amorphous SiO2 with 4.1 Si-CH3 per nm², one impact of a neutral 25 eV Ar atom, incident along the normal, aimed at a point 0.1 Å from the middle of the widest gap between the top atoms, on a line that passes 1.83 Å from O 1.7 Å below the top and 1.53 Å from O 2.5 Å below the top, slab at 0 K, at the moment of the greatest force on the projectile | PBEsol on r²SCAN geometries (remark: not checked against measurements; one trajectory, not a mean; a learned potential made the glass) | potential energy relative to the slab at rest and the projectile at infinity: 11.24 eV
monoclinic hafnia, C at the O position neighboring Si at the Hf position, oxygen site having 4 hafnium neighbours, mean distance 2.20 Å, excess of spin-up over spin-down worth 0 μB at charge 0 and 1 μB at charge -1 | HSE06 hybrid DFT (remark: it has rearranged away from the named sites; one charge is never the lowest (negative U); a lower electronic state was found; one vibration describes it poorly; the host also self-traps holes; from an extrapolated curve; such barriers missed their lab check, and real ones can be far lower) | Marcus-theory energy barrier to hole capture, initial charge -1: 0.08 eV